crystal & space group & method & remark & result \\
\hline
WNbS3Te & P3m1, #156 & PBEsol+SOC & - & mean density of states in a window of roughly ±0.2 eV centred on EF 0.505 states/eV per atom \\
La3YO8 & Cm & HSE & - & calculated density 5.954 g/cm^3; average distance from each atom to its closest neighbor 2.018 Å; lattice parameter a 7.340 Å; cell parameter along the b axis 8.570 Å; c lattice constant 5.913 Å; ∠(a, c) of the conventional cell 108.2 degrees \\
Mg3CdZn4Se8 & P3m1 & GGA-PBEsol & without LO-TO splitting & highest optical phonon frequency at Γ 331 cm-1 \\
Mg-Ag-Bi compound MgAgBi & P4/nmm, #129 & r2SCAN+rVV10 & - & average volume per atom 23.2 Å³ per atom \\